Calculated properties

HSE06 on r²SCAN geometries run on In-Zn-O in the amorphous phase (In:Zn at. ratio 1:1), O atom (bonded to 4 In; 3.27 Å from the defect) at an O vacancy (charge +2; the missing O was bonded to 3 In and 1 Zn; nearest metals In at 2.0 Å, Zn at 2.2 Å, In at 2.4 Å, In at 2.5 Å and In at 3.5 Å) (remark: such values missed their lab check; a learned potential made the glass) finished: ¹⁷O quadrupolar coupling constant C_Q = -2.71 MHz
r2SCAN run on Ga-Zn-O in the amorphous phase (Ga:Zn at. ratio 5:1), O atom (bonded to 2 Ga and 1 Zn; 2.52 Å from the defect) at an O vacancy with one H 2.4 Å away (charge -1; as H on metal; the missing O was bonded to 3 Ga; the metals nearest to the vacant site are Ga at 1.5 Å, Ga at 1.7 Å, Ga at 2.1 Å, Ga at 3.1 Å and Zn at 3.4 Å) (remark: such values missed their lab check; a learned potential made the glass; metals trap two of the electrons) finished: ¹⁷O quadrupolar coupling constant C_Q = 5.37 MHz, EFG asymmetry parameter η = 0.73